Q: What does PET-MAD-S 1.6 (machine-learned potential) give for K5Ba2Sb3(100) (I4/mmm) (slab thickness = 11.6 Å)?
A: The surface energy γ is 0.3 J/m^2.

Task: estimate the r2SCAN result for aluminum monoxycarbide(11-20) (P-6m2) (slab thickness = 3.5 Å).
Answer: E_vac − E_CBM 3.1 eV

Q: What does LDA give for a neutral vacancy on the Pd sublattice (VPd) in MnPd (Pm-3m) (supercell size: 32 atoms, chemical potential limit: Mn-rich)?
A: The formation energy is 1.9 eV.

Task: estimate the PET-OMAD-S (machine-learned potential) result for TiNbC2(110) (P4/mmm) (slab thickness = 6.6 Å).
Answer: surface energy γ 1.8 J/m^2

Task: estimate the r2SCAN+rVV10 result for a (0001) film of MgTiO3 (about 9 Å thick, with Sn for the outermost Mg).
Answer: ionization potential (IP) 6.2 eV

Task: estimate the PBE result for a Ge dopant on a Ga site (GeGa) in GaAl3O6 (R-3) (1-in-4 replacement).
Answer: total spin magnetic moment of the cell 0.966 μB and highest spin magnetic moment among all atomic sites 0.332 μB

Q: What does rev-vdW-DF2 give for WMoO6 (Pmn21)?
A: The unit-cell parameter a is 3.739 Å, the cell parameter along the b axis is 14.19 Å, the c-axis length is 3.842 Å, the crystallographic density Dx is 6.124 g/cm³, the average nearest-neighbour interatomic distance is 1.788 Å and the mean layer spacing is 7.094 Å.

Q: What does PET-MAD-S 1.6 (machine-learned potential) give for In2Al2GaAs5 (C2)?
A: The shear modulus (VRH average) is 33.87 GPa, the aggregate Young's modulus Y (VRH) is 86.07 GPa, the maximum zone-centre vibrational frequency of the computational cell is 344.6 cm⁻¹ and the enthalpy of mixing ΔH_mix from the C2 end members In2Ga3As5 and In2Al3As5 is 0.772 meV/atom.